At the r²SCAN + spin-orbit coupling level, G-type La$_{2}$Si$_{2}$O$_{7}$ shows a valence spin splitting of 0.00 meV, a valence spin splitting coefficient α of 0.00 eV Å, a conduction spin splitting of 0.00 meV and a conduction spin splitting coefficient α of 0.00 eV Å.
According to r²SCAN + spin-orbit coupling, Ca$_{5}$As$_{4}$ [Cmce] has a valence spin splitting of 0.00 meV, a valence spin splitting coefficient α of 0.00 eV Å, a conduction spin splitting of 0.00 meV and a conduction spin splitting coefficient α of 0.00 eV Å.
According to DFT (r2SCAN), CaMgPdAg [F-43m] has an interband ε2 (3 eV) of 4.7 and an interband ε2 (5 eV) of 2.8.
According to DFT (r2SCAN), InZnTiZr [P4mm] has a states at the Fermi level per eV per atom of its element (Zr 4d) of 1.01, a states at the Fermi level per eV per atom of its element (Ti 3d) of 0.75, a states at the Fermi level per eV per atom of its element (Zn 3d) of 0.014, a states at the Fermi level per eV per atom of its element (In 5s) of 0.015 and a states at the Fermi level per eV per atom of its element (In 5p) of 0.15.